Computed values

PBEsol run on amorphous SiO2 slab bearing 4.1 OH per square nanometer of surface, band of the rock of CH3 bonded to N (mixed with the antisymmetric deformation of CH3 bonded to N; the highest in wavenumber of 3 such; one mode per cell) at the reacting site before the step O-H* + (O)2Hf(C5H5)(NMe2)* → (O)3Hf(C5H5)* + HNMe2 (earlier: HfCp(NMe2)3 binds at O-H and loses NMe2 as HNMe2, then the grafted group loses NMe2 as HNMe2 to another O-H), 1.5 nm² cell (remark: not checked against measurements; one small patch, and a learned potential made the glass; rough, from few k-points) finished: sum of the two in-plane components of the infrared intensity per cell = 29 km/mol